First-principles data

According to r²SCAN, Au₆ScZr (space group Pmm2) (remark: metallic, and in good metals electrons carry most of the heat) has a K/μ of 3.20, a longitudinal speed of sound of 3.71 km/s, a shear sound velocity of 1.74 km/s, an average speed of sound of 1.96 km/s, a Debye temp. of 222 K and a κ_L,min of 0.58 W m-1 K-1.

According to r²SCAN, CaLa₂O₆Rh (space group P2₁/c) has a K/μ of 2.53, a longitudinal speed of sound of 6.03 km/s, a shear sound velocity of 3.07 km/s, an average speed of sound of 3.44 km/s, a Debye temp. of 428 K and a κ_L,min of 1.2 W m-1 K-1.

At the r²SCAN+U level, FeGaIrO₆ (space group P-31c) shows a K/μ of 2.10, a longitudinal speed of sound of 6.50 km/s, a shear sound velocity of 3.51 km/s, an average speed of sound of 3.92 km/s, a Debye temp. of 535 K and a κ_L,min of 1.6 W m-1 K-1.

At the r²SCAN level, AsGe₂S₃Y₆ (space group C2/m) (remark: metallic, and in good metals electrons carry most of the heat) shows a K/μ of 1.45, a longitudinal speed of sound of 5.53 km/s, a shear sound velocity of 3.31 km/s, an average speed of sound of 3.66 km/s, a Debye temp. of 381 K and a κ_L,min of 0.83 W m-1 K-1.

At the r²SCAN level, Ag₂Au₃Mg₄ (space group C2/m) (remark: metallic, and in good metals electrons carry most of the heat) shows a K/μ of 4.17, a longitudinal speed of sound of 3.49 km/s, a shear sound velocity of 1.49 km/s, an average speed of sound of 1.68 km/s, a Debye temp. of 192 K and a κ_L,min of 0.53 W m-1 K-1.

At the r²SCAN+rVV10 level, KGdTe4 (space group P4/nbm) shows a K/μ of 1.54, a longitudinal speed of sound of 3.14 km/s, a shear sound velocity of 1.85 km/s, an average speed of sound of 2.05 km/s, a Debye temp. of 189 K and a κ_L,min of 0.36 W m-1 K-1.

According to r²SCAN, Ca5(PO4)3Br (space group P63/m) has a K/μ of 1.82, a longitudinal speed of sound of 6.34 km/s, a shear sound velocity of 3.57 km/s, an average speed of sound of 3.97 km/s, a Debye temp. of 500 K and a κ_L,min of 1.3 W m-1 K-1.

At the r²SCAN level, DyIrSi (space group Pnma) (remark: metallic, and in good metals electrons carry most of the heat) shows a K/μ of 1.98, a longitudinal speed of sound of 4.67 km/s, a shear sound velocity of 2.57 km/s, an average speed of sound of 2.86 km/s, a Debye temp. of 326 K and a κ_L,min of 0.80 W m-1 K-1.